Calculated properties

- BeCd3Te2Se2 (space group No. 35): LAK energy of mixing from BeCd3Se4 and BeCd3Te4 in the P-43m structure 19.21 meV/atom